Crystal; Symmetry; Case; Functional; Remark; ⁹¹Zr isotropic hyperfine coupling constant [MHz]
monoclinic ZrO2; P21/c; C on O's site next to a vacancy of O, charge +1, spin 1/2, on the O site with 4 Zr at a mean 2.21 Å and the O site with 3 Zr at a mean 2.09 Å, about C1 symmetry, nucleus: Zr with 6 O at 2.06 to 2.32 Å and 1 C at 2.39 Å, 2.39 Å from the atom with the most spin; DD-PBE0 on HSE06 geometries; "this charge is never the stable one; the isotropic part is numerically unsure by about 3 MHz; the isotropic part lacks core polarization"; -17.5